Sc5N4 (R-3m, No. 166), neutral scandium-site vacancy (V_Sc) (site 1 of 3), 36-atom cell
functional: DFT-r2SCAN
DOS near EF (about ±0.4 eV): 0.246 states/eV per atom

(10-10) ordered Sn0.5Ge0.25Si0.25 surface (P-3m1, No. 164), 3.7 Å film, hydrogen-capped
functional: HSE12s
theoretical energy gap: 0.96 eV